DFT results

CsMoO$_{2}$(NO$_{3}$)$_{3}$ (space group C2) by r2SCAN shifted to the HSE06 gap → E$_{onset}$ (direct absorption, α = 1/μm) 4.47 eV, calculated absorption onset energy minus bandgap 0.05 eV, E$_{onset}$ (direct absorption, α = 10/μm) 5.59 eV, direct optical absorption coefficient α at λ = 589 nm 0.00 per μm, limiting efficiency of a 0.5-micrometre-thick solar cell based on the direct absorption spectrum 0.0 %
Li$_{6}$V$_{2}$OF$_{11}$ (space group P1) by r2SCAN+U → net magnetic moment μ 0.15 μB/atom
K2LiBP2O8 (space group P21/c) by r2SCAN meta-GGA → number of 2p electrons per oxygen atom in filled states 5.1, normalized first moment of the occupied O 2p projected density of states about the VBM -2.61 eV
Li$_{3}$NpS$_{4}$ (space group P2/c) by r2SCAN meta-GGA → net magnetic moment μ 0.00 μB/atom